| formula | space group | case | functional | calculated band gap E_g [eV] | experimental value |
|---|---|---|---|---|---|
| (101̄0)-oriented MgYPd₄Sn₂ surface | R3̄m | 6.7 Å film | DFT-HSE06 | 0.00 | - |
| La5NiTe2 | Pbam | (010) surface, 6.3 Å film | HSEsol | 0.00 | - |
| (0 1 0)-oriented Pt₃S₂Se₂Te₂ surface | Cm | 5.8 Å film | DFT-HSE06 | 0.00 | - |
| VRh₃Ga₂ | P4/mmm | - | DFT-HSE06 | 0.00 | - |
| Ag₂GeSSe₂ | Cmc2₁ | - | DFT-HSE06 | 1.12 | - |
| 4H(a)-TaSe₂ | - | nanosheet, 2 layers | r2SCAN+D3(BJ) | 0.00 | bulk TaSe2 (2H, P63/mmc): band gap 0 eV (a metal, no gap) |
| Sc₅GeSe₅ | C2/m | - | HSE12s | 0.00 | - |
| (1 0 0)-oriented HgZn₄Te₅ surface | I4̄m2 | 8.7 Å film | DFT-r2SCAN | 1.60 | - |